First-principles data

Formula & Space group & Functional & Remark & Formation energy [eV per atom] & experiment \\
\hline
CsRb4I5 & R-3m & DFT (PBEsol) & - & -1.66 & - \\
Ca$_2$Pd$_2$Sn$_3$Ge & #8 & SOGGA & doubtful: it includes the strain energy of another functional's geometry & -0.71 & - \\
IrCo$_4$Ni$_3$ & #156 & r2SCAN meta-GGA & - & 0.05 & - \\
Sc$_2$CuGa$_3$ & #156 & r²SCAN+D3(BJ)-ATM & - & -0.65 & - \\
Pd$_6$Sn$_2$Si & #189 & HSE06 hybrid DFT & doubtful: it includes the strain energy of another functional's geometry & -0.83 & - \\
Y$_2$Au$_2$Bi & #127 & SevenNet-l3i5 (machine-learned potential) & - & -0.81 & - \\
SnSi$_2$GeSe$_8$ & #5 & HSE06 hybrid DFT & - & -0.43 & - \\
Y$_3$PdAl$_3$Si$_2$ & #189 & mBEEF & doubtful: it includes the strain energy of another functional's geometry & -0.87 & - \\
calcium pyroantimonate & #74 & SOGGA11 & - & -1.77 & - \\
Cu$_2$HgSnS$_4$ & #31 & HSE06 hybrid DFT & doubtful: it includes the strain energy of another functional's geometry & -0.40 & - \\
lizardite (Mg$_3$H$_4$Si$_2$O$_9$) & #157 & SevenNet-l3i5+D3(BJ) (machine-learned potential) & - & -2.29 & Mg3H4Si2O9 (antigorite): formation enthalpy -4361 kJ/mol (298.15 K) \\
Nb$_8$B$_4$Sn$_2$SeS & #44 & r2SCAN meta-GGA & - & -0.72 & - \\
Hf$_5$ZrP$_2$As$_2$ & #38 & DFT (PBEsol) & - & -0.89 & - \\
Cu3AgP4Se4 & Pm & r2SCAN meta-GGA & - & -0.15 & - \\
Ba$_4$Mg$_4$AsP$_3$O$_2$ & #38 & SevenNet-l3i5 (machine-learned potential) & - & -1.38 & - \\
Zr$_3$S$_3$Se$_2$Te & #8 & r²SCAN+D3(BJ) & - & -1.63 & - \\